First-principles data

Q: What does harmonic transition-state theory on optB88-vdW//rev-vdW-DF2 give for RuSi(110) (CsCl type, Ru/Si-terminated): cyclo[CH(SiH2)CHCHCHCH]* → cyclo[CH(SiH)CHCHCHCH]* + H* (remark: the same calculation in rev-vdW-DF2 missed its lab check on barriers)?
A: The log10 of the rate constant of the forward reaction in s⁻¹ at 200 °C is 8.4, the log10 of the rate constant of the forward reaction in s⁻¹ at 300 °C is 9.3, the log10 of the rate constant of the forward reaction in s⁻¹ at 400 °C is 10.0 and the log10 of the site-normalized backward rate constant in s⁻¹ at unit coverages, 300 °C is 10.2.

Task: estimate the harmonic transition-state theory on rev-vdW-DF2 result for the elementary step MoF5(ads) + H(ads) → MoF4(ads) + HF(ads) on the Si-terminated (110) surface of Mo3Si (remark: this method missed its lab check on barriers; a lower path, on which other bonds change too, may exist).
Answer: lg(k_f/s⁻¹) at 200 °C, site-normalised, unit coverages 1.6, lg(k_f/s⁻¹) at 300 °C, site-normalised, unit coverages 3.8 and lg(k_f/s⁻¹) at 400 °C, site-normalised, unit coverages 5.3

Task: estimate the harmonic transition-state theory on optB88-vdW//rev-vdW-DF2 result for the reaction (CH3)3CNH2* → CH3C(CH2)(CH3)NH2* + H* on Ir(111) precovered with 11.6 F per nm² (1.03 nm² cell) (remark: the same calculation in rev-vdW-DF2 missed its lab check on clean surfaces' barriers; may be too fast, as any rise to the separated fragments isn't counted).
Answer: log10 of the rate constant of the forward reaction in s⁻¹ at 200 °C 7.7, log10 of the rate constant of the forward reaction in s⁻¹ at 300 °C 8.6 and log10 of the rate constant of the forward reaction in s⁻¹ at 400 °C 9.2

Task: estimate the harmonic transition-state theory on r²SCAN+rVV10//rev-vdW-DF2 result for the reaction SiCl2* → SiCl* + Cl* on Si-terminated C54-TiSi2(111) (remark: the same calculation in rev-vdW-DF2 missed its lab check on barriers; the saddle has no imaginary mode on a rigid slab; the surface itself rearranges).
Answer: log10 of the rate constant of the forward reaction in s⁻¹ at 200 °C 5.7, log10 of the rate constant of the forward reaction in s⁻¹ at 300 °C 6.8, log10 of the rate constant of the forward reaction in s⁻¹ at 400 °C 7.6, log10 of the site-normalized backward rate constant in s⁻¹ at unit coverages, 300 °C 8.6 and log10 of the reaction probability per incident gas molecule at 300 °C 0.0

Q: What does harmonic transition-state theory on RPBE//rev-vdW-DF2 give for CCHC(C)CHCCHC* dissociation into CCHC(C)CHC* and CHC* on Ru(10-11)?
A: The log10 of the rate constant of the forward reaction in s⁻¹ at 200 °C is 3.0, the log10 of the rate constant of the forward reaction in s⁻¹ at 300 °C is 4.9, the log10 of the rate constant of the forward reaction in s⁻¹ at 400 °C is 6.2 and the log10 of the site-normalized backward rate constant in s⁻¹ at unit coverages, 300 °C is 2.5.

Task: estimate the harmonic transition-state theory on rev-vdW-DF2 result for the reaction NiCp(NO)* + H* → Ni(NO)* + CpH* on Ni-terminated δ-Ni2Si(100) (axes b < a < c) (remark: this method missed its lab check on barriers; the saddle is only one stage's, and another may be higher; DFT didn't follow the whole path).
Answer: lg(k_f/s⁻¹) at 200 °C, site-normalised, unit coverages 6.6, lg(k_f/s⁻¹) at 300 °C, site-normalised, unit coverages 7.6, lg(k_f/s⁻¹) at 400 °C, site-normalised, unit coverages 8.4 and log10 of the site-normalized backward rate constant in s⁻¹ at unit coverages, 300 °C 7.1

Task: estimate the harmonic transition-state theory on RPBE//rev-vdW-DF2 result for CH2C(O)CHNC* dissociation into CH2C(CH)O* and CN* on Cu(111).
Answer: log10 of the rate constant of the forward reaction in s⁻¹ at 200 °C 2.3, log10 of the rate constant of the forward reaction in s⁻¹ at 300 °C 4.3, log10 of the rate constant of the forward reaction in s⁻¹ at 400 °C 5.8 and log10 of the site-normalized backward rate constant in s⁻¹ at unit coverages, 300 °C 5.2

Task: estimate the harmonic transition-state theory on RPBE//rev-vdW-DF2 result for the CH2CH* → C2H2* + H* step on the Si-terminated PtSi(011) slab (axes b < a < c).
Answer: log10 of the rate constant of the forward reaction in s⁻¹ at 200 °C -4.1, log10 of the rate constant of the forward reaction in s⁻¹ at 300 °C -1.3, log10 of the rate constant of the forward reaction in s⁻¹ at 400 °C 0.7 and log10 of the site-normalized backward rate constant in s⁻¹ at unit coverages, 300 °C -1.1